First-principles data

When BeCd2ZnTe4 [I-4] is calculated with PET-MAD-S 1.6 (machine-learned potential), the C44 is 27.53 GPa, the Poisson's ratio from the Hill-averaged bulk and shear moduli is 0.304, the isotropic aggregate VP is 3.578 km s⁻¹, the S-wave velocity of the polycrystalline material is 1.900 km s⁻¹ and the elastic Debye temperature θD is 203.9 K.
We ran r2SCAN meta-GGA on TaPd2Ga [P4/mmm] and found that its 300 K lattice-scattering resistivity in the basal plane is 17.48 μΩ·cm, its c-axis ρe-ph at 300 K is 17.96 μΩ·cm, its λe-ph is 0.543 and its electronic mean free path ℓ at 300 K is 6.358 nm.